Computed values

Nb3VO10 in C2/c / DFT-r2SCAN / volume 13.7 Å³ per atom
Ni₃Os₂Al₆ in Immm, (001) face, nonmagnetic calculation / DFT-r2SCAN / work function 4.80 eV
Y2CoOs3Si4 in P42/mcm / DFT-r2SCAN / shear modulus 95 GPa / Young's modulus 241 GPa
La₅Pt₁₄B₆ in P4/mmm / DFT-r2SCAN / density 13.81 g/cm³ / cohesive energy 6.28 eV/atom / states at Fermi level 0.435 per eV per atom
trigonal potassium germanium fluoride / DFT-r2SCAN / calculated band gap 7.27 eV
Sr2Ag2SeSF2 in P4mm / r²SCAN+rVV10 / density 5.86 g/cm³ / energy above competing phases 1 meV/atom / cohesive energy 4.51 eV/atom
Zr₂In₂Si₃Te in Cmcm / r²SCAN+rVV10 / magnetic moment 0.00 μB per atom
ScNbFeAl₃ in R3̄m, (101̄1) face / DFT-r2SCAN / work function 3.84 eV